HSE06 on r2SCAN geometries predicts that a Ga atom (bonded to 5 O; 3.88 Å from the defect) at interstitial H (charge +1; as a hydroxyl; nearest metals Ga at 2.4 Å, Ga at 2.5 Å, Ga at 2.5 Å, Ga at 2.7 Å and Ga at 2.8 Å) in amorphous Ga₂O₃ (a-Ga₂O₃) (remark: such values missed their lab check; a learned potential made the glass) has a quadrupole coupling C_Q of ⁷¹Ga of -19.8 MHz.

rev-vdW-DF2//r2SCAN+rVV10 gives the reaction Ge (adatom) + In (top layer) → Ge (top layer) + In (adatom) (an adatom's exchange into the top layer) on clean InN(101̄0) surface (periodic surface cell, 1.61 nm²) (remark: not checked against measurements) a reaction energy of -1.11 eV.

r2SCAN+rVV10 predicts that the reaction Zn(dmae)2* → Zn vacancy + Zn(dmae)2(g) (dmae = 2-dimethylaminoethoxide) at a top Zn atom (originally bonded to 4 F and 1 O) on fluorinated wz-ZnO(101̄0), 11.9 F nm⁻² (1.34 nm^2 surface supercell) (remark: not checked against measurements; the surface is metastable, as it has a lower form) has a desorption energy of the etch product of 3.66 eV.

r2SCAN-D4//ωB97X-D3(BJ) gives the gas-phase ion-pair formation e⁻ + toluene → Ph⁺ + CH3⁻ + e⁻ (remark: not checked against measurements) a thermochemical threshold energy at 0 K of 12.38 eV.

r2SCAN gives normal O site near the interface of an amorphous HfO₂ film on amorphous In₃GaZn₂O₈ (3.4 Å into the amorphous HfO2 from interface 2, total charge +1, reaction: O-H → H on another O, sought towards the channel's middle) (remark: one path at one site in one model; the products have a lower arrangement; only H's modes are counted; not checked against measurements) a zero-point correction to the forward barrier (with hydrogen) of -0.141 eV, a zero-point correction to the forward barrier (with deuterium) of -0.100 eV, a zero-point correction to the reverse barrier (with hydrogen) of -0.130 eV, a zero-point correction to the reverse barrier (with deuterium) of -0.092 eV, a zero-point correction to the reaction energy (with hydrogen) of -0.011 eV and a zero-point correction to the reaction energy (with deuterium) of -0.008 eV.

r2SCAN ΔSCF on r2SCAN+rVV10 geometries gives a Ti atom (bonded to 4 Br, and to 4 Ru of the surface) of intact adsorbed TiBr4 on pristine ruthenium (0001) substrate (adsorbed at a surface density of 0.99 × 10¹⁴ per cm²) (remark: its lab check passed, but had no case like this; partly dissociated, with a bond stretched by over 18%; its calibration, in a metal, may not carry over; less sure for a transition metal in a compound) a core-level Ti 2p3/2 binding energy (from the Fermi level, calibrated to one measured line) of 454.42 eV.

r2SCAN+rVV10 on rescaled r2SCAN geometries gives migration of the oxygen interstitial in Al₂Au (space group Fm3̄m, cubic) (remark: not checked against measurements) a migration barrier for diffusion in three dimensions (without zero-point energy) of 0.27 eV and a migration barrier for diffusion in three dimensions (with zero-point energy from r2SCAN) of 0.25 eV.

PBEsol gives Ca/Zr co-substituted wurtzite AlN with cation-site fractions of 16.7% Ca and 16.7% Zr ((0001) layer biaxially strained by -3%, one quasi-random Al₃₂Ca₈Zr₈N₄₈ structure, one polar domain) (remark: not checked against measurements) a piezoelectric constant e33 of 1.15 C/m², a piezoelectric constant e31 of -0.90 C/m², a piezoelectric constant e15 of -0.62 C/m² and a piezoelectric constant e31,f of a clamped film of -1.42 C/m².

r2SCAN+rVV10 gives wurtzite Al₀.₇₅Sc₀.₂₅N with 8.33% Ga on the cation sublattice ((0001) thin film under +1% biaxial strain, one quasirandom Al₃₂Sc₁₂Ga₄N₄₈ supercell) (remark: not checked against measurements) a longitudinal sound speed along c at open circuit of 8.92 km/s.

DD-r2SCAN predicts that the B_Si-Hᵢ complex in β-N₄Si₃ (spin magnetic moments of 0 and 1 μB in charge states 0 and -1, respectively, metastable in charge state 0) (remark: a lower electronic state was found; one charge is never the lowest (negative U); such values missed their lab check) has a relaxation energy (charge 0, from the geometry of charge -1) of 4.93 eV.

RPBE + Boltzmann transport predicts that Pd₂Si₂Y (space group I4/mmm, tetragonal) (remark: the same calculation in r2SCAN missed its lab check) has a phonon-limited resistivity at 373 K (along a) of 29.3 μΩ cm, a phonon-limited resistivity at 373 K (along c) of 12.1 μΩ cm and a phonon-limited resistivity at 373 K (averaged over directions) of 19.9 μΩ cm.

PBE0-D3(BJ)//ωB97X-D3(BJ) predicts that the gas-phase dissociation Ta(OEt)5 → Ta(OEt)4 + OEt (remark: not checked against measurements; a structure keeps a stray imaginary mode) has a bond dissociation energy at 0 K of 4.27 eV.